Calculated properties

| Formula | Case | Theory | Remark | Result |
|---|---|---|---|---|
| (0001) face of beta-Si3N4 carrying 6.0 NH2 sites and 6.0 NH sites per nm² | band of the N-H stretch of weakly hydrogen-bonded NH bonded to two Si (one mode per cell) at the reacting site before the step N-MoF5* + N2H4 → N-MoF4(NHNH2)* + HF (earlier: MoF6 binds at N-H and loses F as HF; one surface proton had also moved), 1.5 nm² cell | DFT (PBEsol) | - | mean length of the stretching bonds 1.043 Å |
| α-cristobalite SiO2(101) with 4.9 single silanols per nm² | band of the symmetric Ru-C stretch of CH bonded to two C and Ru (one mode per cell) at the reacting site after the step O-H* + Ru(EtCp)(dmpd) → O-Ru(EtCp)* + Hdmpd (dmpd = 2,4-dimethylpentadienyl), 1.6 nm² cell | r²SCAN+rVV10 | the product may have lower forms | mean length of the stretching bonds 2.106 Å; Cartesian force constant between the bond's two atoms (along the bond) 9.0 eV/Å² |
| OH/H-terminated Si(100)-(2×1) (one of each per dimer, all OH on the same side of the dimer row) | band of the Si-O stretch of OH bonded to Si (one mode per cell) at the reacting site before the step O-H* + MoO2Cl2 → O-MoO2Cl* + HCl, 1.2 nm² cell | r²SCAN+rVV10 | - | mean length of the stretching bonds 1.667 Å; Cartesian force constant between the bond's two atoms (along the bond) 23.4 eV/Å² |